First-principles data

3C-SiC (F-43m) with In on 0.926% of the C sites (4.5×10²⁰ cm⁻³), periodic array of neutral dopants, at the undoped r2SCAN lattice, no spin-orbit coupling by TASK on r²SCAN geometries (remark: not checked against measurements) → proportion of the CBM wavefunction residing on In 1.4 %, energy of the minority-spin conduction band edge relative to the majority-spin edge 0.008 eV